Compound	Case	Functional	Remark	Result
gaseous RuF3⁻	quintet, anion of: ruthenium trifluoride	ωB97X-D3(BJ)	-	Hirshfeld charge on the Ru atom 0.38 e; Hirshfeld charge on each F atom -0.46 e; Hirshfeld spin population on the Ru atom 3.44; Hirshfeld spin population on each F atom 0.19
model native oxide of W: a-WO3, 4.1 OH nm⁻²	reaction O-[C4H13NSi]* + HfCl4 → O-HfCl3* + [C4H13NSi]Cl at a full inhibitor layer of bis(dimethylamino)dimethylsilane (bound by SiMe2(NMe2)2 + 2 H* → SiC4H13N* + C2H7N; 2.0 per nm²), less one molecule per cell,, 1.46 nm² cell, gas at 10 Pa	transition-state theory on r2SCAN+rVV10	not checked against measurements; an upper limit; one patch of a glass that a learned potential made; the product isn't quite the equation's; with estimated vibrations	log10 of the prefactor of the reaction from the adsorbed state in s⁻¹ (250 °C) 13.1; log10 of the rate constant of the reaction from the adsorbed state in s⁻¹ (250 °C) -18.2
amorphous SiO2 with 4.1 OH per 100 Å² of surface	reaction O-[C3H9Si]* + Ru(acac)3 → O-Ru(acac)2* + [C3H9Si]acac (Ru(acac)3 = tris(acetylacetonato)ruthenium) at a full inhibitor layer of (dimethylamino)trimethylsilane (bound by SiMe3(NMe2) + H* → SiC3H9* + C2H7N; 2.8 per nm²), less one molecule per cell,, 1.45 nm² cell	rev-vdW-DF2//r2SCAN+rVV10	not checked against measurements; a higher saddle may lie on the way; crowded by its periodic images; one patch of a glass that a learned potential made; the slab has a lower form	activation barrier (from the adsorbed state) 3.61 eV
single B atom adsorbed on Ag(111)	-	r2SCAN+rVV10	-	distance to the nearest Ag atom (at its lowest site) 2.09 Å; height above the clean surface's outermost atom (at its lowest site) 1.13 Å; Bader charge (at its lowest site) 0.07 e; magnitude of its Hirshfeld spin moment (at its lowest site) 0.00 μB; energy in the hcp hollow less that in the fcc hollow 0.002 eV